First-principles data

When Ru-site Zr in amorphous Ru50Ta50 (mean over sites) is calculated with RPBE on r²SCAN geometries (remark: the same calculation in r2SCAN missed its lab check; a learned potential made the glass; some hops differ from the host atom's; only 1 site gave a value; sites were chosen for an easy hop of the host's atom), the activation energy of the vacancy hop relative to Ru's own (barrier difference less binding) is -1.01 eV.
When Ru-site Ag in amorphous Ru50Ti50 (mean over sites) is calculated with r2SCAN (remark: this method missed its lab check; a learned potential made the glass; only 2 sites gave a value; sites were chosen for an easy hop of the host's atom), the activation energy of the vacancy hop relative to Ru's own (barrier difference less binding) is -0.45 eV.